Cl3F3GeSi (C2/m, no. 12) by DD-r2SCANH -> calculated bandgap 8.89 eV
Co2ErZr (Fm-3m, no. 225), (110)-plane biaxial strain: -3% by HSE06 hybrid DFT -> calculated bandgap 0.00 eV
Fe11Si (Cmmm), at 3 GPa by r2SCAN meta-GGA -> total magnetic moment per atom 2.30 Bohr magnetons per atom
Ge2HfO8Si (P-1, no. 2), P-1 ordered phase, 50% dissimilar pairs by GGA-PBEsol -> average volume per atom 9.8 A^3/atom
Pt4Se10V (C2/m, no. 12) by PBEsol+DMFT -> maximum long-time d-shell magnetic moment in the paramagnetic phase 1.797 μB, largest instantaneous d-electron local moment 2.316 μB, m*/m_band 2.908
Ba2AsTaO6 (Fm-3m) by DFT-LDA -> lowest optical phonon frequency at Γ (imaginary shown as negative) -124.1 cm^-1
InSbSeTe2 (R3m, no. 160), at a pressure of 2 GPa by HSE06+D3(BJ) -> calculated minimum direct band gap 0.392 eV, median photon energy hν for optical transitions 2.399 eV
As4Ga3In5Sb4 (R3m, no. 160) by PET-MAD-S 1.6 (machine-learned potential) -> lowest optical phonon frequency at Γ (imaginary shown as negative) 21.34 cm^-1
TaMnPd6 (P4/mmm), at 10 GPa by DFT-LDA -> density of states N(E) averaged over approximately EF ± 0.2 eV 0.301 states/eV per atom, degree of spin polarisation around EF 36.86 %, largest local magnetic moment (spin contribution) 3.821 μB
Ag7Pb3 (C2/m, no. 12), at a pressure of 5 GPa by HSE06 hybrid DFT -> density of states N(E) averaged over approximately EF ± 0.2 eV 0.266 states/eV per atom
Ti5Fe4Ni (P4/mmm) by HSE06 hybrid DFT -> formation enthalpy -0.05 eV/atom
Co2Ga3Mg2 (C2/m, no. 12), (001)-plane biaxial strain: -2% by r2SCAN meta-GGA -> average volume per atom 14.8 A^3/atom
HgV (Pm-3m, no. 221) by r2SCAN meta-GGA (remark: not the ground state; doubtful) -> formation enthalpy 0.34 eV/atom
KCO2H (Cmcm, no. 63), (100)-plane biaxial strain: -2% by GGA-PBEsol -> calculated bandgap 4.24 eV
tin(IV) sulfide (P21/c, no. 14), (100)-plane biaxial strain: -1% by r2SCAN+D3(BJ) -> calculated bandgap 2.18 eV; vs expt.: unstrained SnS2 (P-3m1): band gap = 2.2 eV (298 K, direct)
Cd4Se2SnTe3 (R-3m, no. 166) by optPBE-vdW -> formation enthalpy -0.37 eV/atom